Compound	Functional	Remark	Chemical-potential supersaturation [eV]
crystal of CuAlO2 with magnesium doping of 10^19.3 per cm³, thermally annealed at 410 °C following 500 °C growth at anion share 0.62 and copper share 1 under hydrogen at 10^−1 bar	r2SCAN	hydrogen from H2 or its compound with the anion, whichever gives it the lower chemical potential	-0.723